Simulation summary

r²SCAN run on Cu2AgIn3 intermetallic (P-4m2) finished: E_form = -0.02 eV per atom
UppASD on a fit to orders in HSE06 run on CoF4 (P21/c) finished: Néel point adopted for the spin-dynamics calculation = 12 K